First-principles data

PBE0-D3(BJ) run on gaseous BMe(OH)2 finished: dipole moment = 1.47 D, HOMO level = -9.23 eV, calculated E_LUMO − E_HOMO = 8.88 eV, zero point energy = 186.5 kJ mol⁻¹, standard molar entropy at 298 K = 298 J/(mol K), harmonic frequency of the strongest IR band = 1395 cm^-1
HSE06 (partly with r2SCAN force constants) + T-matrix and Boltzmann transport run on zinc-blende GaAs, Sb-for-As substitution, charge-neutral (remark: the same calculation in r2SCAN missed its lab check) finished: defect concentration for a 10% reduction in lattice thermal conductivity at 300 K = 4.4e+19 per cm³, defect concentration for a 50% reduction in lattice thermal conductivity at 300 K = 7.7e+20 per cm³
r2SCAN + Boltzmann transport with a constant mean free path run on tetragonal Cu₂CaGe₂ in No. 139, cell and coordinates from the r²SCAN meta-GGA (remark: this method missed its lab check) finished: low-field ordinary Hall constant at 295 K for a field applied along the a direction (positive if hole-like) = 1.48 ×10⁻¹⁰ m³/C, normal Hall coefficient at 295 K in a weak magnetic field parallel to c (negative for n-type conduction) = 0.035 ×10⁻¹⁰ m³/C, orientationally averaged weak-field ordinary Hall coefficient at 295 K = 0.998 ×10⁻¹⁰ m³/C
r2SCAN+rVV10 run on hydrogen-free a-SiOC containing 9 at.% carbon (Si₄₂C₁₀O₆₄ cell), reaction Si-O + HF → Si-F + H-O of one molecule with one Si-O bond, one 1.7 Å bond screened for a low transition-state energy, first shell of attacked Si: 3 O and 1 C, of leaving O: 2 Si at 125° from the bond, results at the product geometry (remark: the glass is a bond-switching model) finished: Bader charge on the attacked Si atom = 3.16 e, atoms-in-molecules (AIM) net charge of the leaving oxygen = -1.47 e, Bader charge q of the F from the incoming molecule = -0.86 e, Bader charge on the transferred H atom = 0.68 e